{"formula": "Sr4Al6O12(SO4)", "sg": "I-43m", "xc": "DFT (r2SCAN)", "bulk-to-shear modulus ratio": 2.04, "longitudinal wave speed cL [km/s]": 6.97, "transverse acoustic velocity [km/s]": 3.80, "average sound velocity [km/s]": 4.23, "ΘD [K]": 502, "minimum phonon thermal conductivity [W/mK]": 1.3}
{"formula": "Fe2RuIr6", "sg": "P-1", "xc": "DFT (r2SCAN)", "remark": "metallic, and in good metals electrons carry most of the heat", "bulk-to-shear modulus ratio": 1.97, "longitudinal wave speed cL [km/s]": 5.28, "transverse acoustic velocity [km/s]": 2.91, "average sound velocity [km/s]": 3.24, "ΘD [K]": 403, "minimum phonon thermal conductivity [W/mK]": 1.1}
{"formula": "AlAuCuZr", "sg": "P6_3mc", "xc": "DFT (r2SCAN)", "remark": "metallic, and in good metals electrons carry most of the heat", "bulk-to-shear modulus ratio": 2.28, "longitudinal wave speed cL [km/s]": 4.95, "transverse acoustic velocity [km/s]": 2.61, "average sound velocity [km/s]": 2.91, "ΘD [K]": 338, "minimum phonon thermal conductivity [W/mK]": 0.86}
{"formula": "Au2Ba4O8Sr", "sg": "I4/mmm", "xc": "DFT (r2SCAN)", "bulk-to-shear modulus ratio": 2.85, "longitudinal wave speed cL [km/s]": 4.16, "transverse acoustic velocity [km/s]": 2.03, "average sound velocity [km/s]": 2.28, "ΘD [K]": 264, "minimum phonon thermal conductivity [W/mK]": 0.69}
{"formula": "LaO4V", "sg": "P4/nbm", "xc": "DFT (r2SCAN)", "bulk-to-shear modulus ratio": 2.41, "longitudinal wave speed cL [km/s]": 6.21, "transverse acoustic velocity [km/s]": 3.21, "average sound velocity [km/s]": 3.59, "ΘD [K]": 451, "minimum phonon thermal conductivity [W/mK]": 1.2}
{"formula": "P4Y3Zr", "sg": "Cmmm", "xc": "DFT (r2SCAN)", "remark": "metallic, and in good metals electrons carry most of the heat", "bulk-to-shear modulus ratio": 1.42, "longitudinal wave speed cL [km/s]": 6.55, "transverse acoustic velocity [km/s]": 3.95, "average sound velocity [km/s]": 4.37, "ΘD [K]": 467, "minimum phonon thermal conductivity [W/mK]": 1.0}
{"formula": "CuRh4Zn3", "sg": "I4/mmm", "xc": "DFT (r2SCAN)", "remark": "metallic, and in good metals electrons carry most of the heat", "bulk-to-shear modulus ratio": 2.66, "longitudinal wave speed cL [km/s]": 5.31, "transverse acoustic velocity [km/s]": 2.65, "average sound velocity [km/s]": 2.98, "ΘD [K]": 375, "minimum phonon thermal conductivity [W/mK]": 1.1}
{"formula": "Rh2SiV", "sg": "Cmcm", "xc": "DFT (r2SCAN)", "remark": "metallic, and in good metals electrons carry most of the heat", "bulk-to-shear modulus ratio": 2.14, "longitudinal wave speed cL [km/s]": 6.42, "transverse acoustic velocity [km/s]": 3.45, "average sound velocity [km/s]": 3.85, "ΘD [K]": 482, "minimum phonon thermal conductivity [W/mK]": 1.3}
{"formula": "InMg2Sn3", "sg": "P4/mmm", "xc": "DFT (r2SCAN)", "remark": "metallic, and in good metals electrons carry most of the heat", "bulk-to-shear modulus ratio": 5.38, "longitudinal wave speed cL [km/s]": 3.14, "transverse acoustic velocity [km/s]": 1.21, "average sound velocity [km/s]": 1.37, "ΘD [K]": 140, "minimum phonon thermal conductivity [W/mK]": 0.36}
{"formula": "CMn2Sc2Sn2", "sg": "C2/m", "xc": "DFT (r2SCAN)", "remark": "metallic, and in good metals electrons carry most of the heat", "bulk-to-shear modulus ratio": 2.06, "longitudinal wave speed cL [km/s]": 4.69, "transverse acoustic velocity [km/s]": 2.54, "average sound velocity [km/s]": 2.84, "ΘD [K]": 323, "minimum phonon thermal conductivity [W/mK]": 0.80}
{"formula": "Ni4Rh3", "sg": "C2/m", "xc": "DFT (r2SCAN)", "remark": "metallic, and in good metals electrons carry most of the heat", "bulk-to-shear modulus ratio": 2.14, "longitudinal wave speed cL [km/s]": 5.91, "transverse acoustic velocity [km/s]": 3.17, "average sound velocity [km/s]": 3.54, "ΘD [K]": 458, "minimum phonon thermal conductivity [W/mK]": 1.3}
{"formula": "Ba2MgRh4Sb3", "sg": "P-4m2", "xc": "DFT (r2SCAN)", "remark": "metallic, and in good metals electrons carry most of the heat", "bulk-to-shear modulus ratio": 3.13, "longitudinal wave speed cL [km/s]": 4.04, "transverse acoustic velocity [km/s]": 1.91, "average sound velocity [km/s]": 2.15, "ΘD [K]": 226, "minimum phonon thermal conductivity [W/mK]": 0.54}
{"formula": "Al4Au5", "sg": "Immm", "xc": "DFT (r2SCAN)", "remark": "metallic, and in good metals electrons carry most of the heat", "bulk-to-shear modulus ratio": 3.71, "longitudinal wave speed cL [km/s]": 3.76, "transverse acoustic velocity [km/s]": 1.67, "average sound velocity [km/s]": 1.89, "ΘD [K]": 221, "minimum phonon thermal conductivity [W/mK]": 0.61}
{"formula": "As2BiLa4P", "sg": "P2/m", "xc": "r2SCAN+rVV10", "remark": "metallic, and in good metals electrons carry most of the heat", "bulk-to-shear modulus ratio": 1.65, "longitudinal wave speed cL [km/s]": 4.36, "transverse acoustic velocity [km/s]": 2.52, "average sound velocity [km/s]": 2.80, "ΘD [K]": 267, "minimum phonon thermal conductivity [W/mK]": 0.53}
{"formula": "Ca2InO6Pd", "sg": "P2_1/c", "xc": "DFT (r2SCAN)", "remark": "metallic, and in good metals electrons carry most of the heat", "bulk-to-shear modulus ratio": 2.50, "longitudinal wave speed cL [km/s]": 6.60, "transverse acoustic velocity [km/s]": 3.37, "average sound velocity [km/s]": 3.78, "ΘD [K]": 489, "minimum phonon thermal conductivity [W/mK]": 1.4}
{"formula": "AsBeNa", "sg": "P6_3/mmc", "xc": "DFT (r2SCAN)", "bulk-to-shear modulus ratio": 1.28, "longitudinal wave speed cL [km/s]": 5.56, "transverse acoustic velocity [km/s]": 3.44, "average sound velocity [km/s]": 3.80, "ΘD [K]": 426, "minimum phonon thermal conductivity [W/mK]": 0.98}